{"formula": "CaNbO3", "sg": "Pnma", "xc": "r2SCAN, from the optical spectrum", "intraband plasma energy ħω_p [eV]": 4.05}
{"formula": "Sc7In3", "sg": "Immm", "case": "wavelength: 633, thickness: 10", "xc": "PBEsol, from the optical spectrum", "intraband plasma energy ħω_p [eV]": 2.18}
{"formula": "BiPt2Te3", "sg": "P-3m1", "case": "wavelength: 633, thickness: 10", "xc": "r2SCAN+rVV10, from the optical spectrum", "intraband plasma energy ħω_p [eV]": 4.61}
{"formula": "Ho5TeS4", "sg": "R-3m", "xc": "r2SCAN+rVV10, from the optical spectrum", "intraband plasma energy ħω_p [eV]": 4.21}
{"formula": "Mg2IrAl", "sg": "F-43m", "xc": "r2SCAN, from the optical spectrum", "intraband plasma energy ħω_p [eV]": 6.60}
{"formula": "Ta5GaSn2", "sg": "I4/mcm", "xc": "r2SCAN, from the optical spectrum", "intraband plasma energy ħω_p [eV]": 3.15}
{"formula": "MgCu2", "sg": "P63/mmc", "xc": "r2SCAN, from the optical spectrum", "intraband plasma energy ħω_p [eV]": 7.09}
{"formula": "YHf2B6", "sg": "P6/mmm", "xc": "r2SCAN, from the optical spectrum", "intraband plasma energy ħω_p [eV]": 4.63}
{"formula": "Zr2Mo2C3", "sg": "C2/m", "xc": "r2SCAN, from the optical spectrum", "intraband plasma energy ħω_p [eV]": 4.01}
{"formula": "LaCoGe3", "sg": "I4mm", "xc": "r2SCAN+rVV10, from the optical spectrum", "intraband plasma energy ħω_p [eV]": 3.55}
{"formula": "Sc2O", "sg": "I41/amd", "xc": "r2SCAN+rVV10, from the optical spectrum", "intraband plasma energy ħω_p [eV]": 2.64}
{"formula": "CoTi4S8", "sg": "C2/m", "xc": "r2SCAN, from the optical spectrum", "intraband plasma energy ħω_p [eV]": 2.06}
{"formula": "PdGe2", "sg": "Pnnm", "case": "wavelength: 380, thickness: 10", "xc": "r2SCAN+rVV10, from the optical spectrum", "intraband plasma energy ħω_p [eV]": 5.29}
{"formula": "Sc3Se4", "sg": "R3m", "xc": "r2SCAN, from the optical spectrum", "intraband plasma energy ħω_p [eV]": 2.41}
{"formula": "RbRhBi3", "sg": "I4mm", "xc": "r2SCAN+rVV10, from the optical spectrum", "intraband plasma energy ħω_p [eV]": 3.99}
{"formula": "HfCo2Si2", "sg": "I4/mmm", "xc": "r2SCAN, from the optical spectrum", "intraband plasma energy ħω_p [eV]": 4.52}
{"formula": "Dy3Cd8", "sg": "R-3m", "xc": "r2SCAN+rVV10, from the optical spectrum", "intraband plasma energy ħω_p [eV]": 2.90}
{"formula": "Hf4AlC2", "sg": "P63/mmc", "xc": "r2SCAN, from the optical spectrum", "intraband plasma energy ħω_p [eV]": 3.83}
{"formula": "BaLa3Te4", "sg": "Cmmm", "xc": "r2SCAN+rVV10, from the optical spectrum", "intraband plasma energy ħω_p [eV]": 3.84}
{"formula": "A15 Zr3Sn", "xc": "r2SCAN, from the optical spectrum", "intraband plasma energy ħω_p [eV]": 3.66}
{"formula": "Ti3AlC4", "sg": "Pm-3m", "xc": "r2SCAN, from the optical spectrum", "intraband plasma energy ħω_p [eV]": 4.69}
{"formula": "Ti4NiBi2", "sg": "I4/mcm", "xc": "r2SCAN+rVV10, from the optical spectrum", "intraband plasma energy ħω_p [eV]": 1.10}
{"formula": "Hf2Se", "sg": "P63/mmc", "xc": "r2SCAN+rVV10, from the optical spectrum", "intraband plasma energy ħω_p [eV]": 2.29}
{"formula": "Ca4MgSn3", "sg": "I4/mcm", "xc": "r2SCAN, from the optical spectrum", "intraband plasma energy ħω_p [eV]": 2.59}